Computed values

Task: estimate the r²SCAN result for Mg3OSc6 (space group #166).
Answer: density 2.79 g/cm³, energy above competing phases 82 meV/atom, cohesive energy 3.81 eV/atom and states at Fermi level 0.85 per eV per atom